Computed values

compound	space group	case	functional	density of states within about 0.4 eV of the Fermi level [states/eV per atom]
In2Bi	P63/mmc	-	RPBE	0.449
Au5Sr	No. 191	neutral missing Au atom (V_Au) (8-fold site), 36-atom host supercell	PBE+D3(BJ)	0.349
SnPt2Li	No. 194	Zn substituting for Li (Zn_Li), substitution level 1/8	DFT-PBEsol	0.441
Sn2SiC	No. 160	neutral missing Si atom (V_Si), 28-atom host supercell	DFT (LDA)	0.172